HSEsol predicts that a two-dimensional (2D) nanosheet of ordered W0.25Mo0.75SeTe (No. 8) (number of layers: 3) has a calculated energy gap of 0.64 eV.

PBEsol+DMFT gives a Mo dopant on a Bi site in Bi2Y3S (No. 164) (1 out of 8) a highest long-lived on-site d-electron moment in the paramagnetic (PM) phase of 0.360 Bohr magnetons and a largest instantaneous d-shell moment m_inst of 1.733 Bohr magnetons.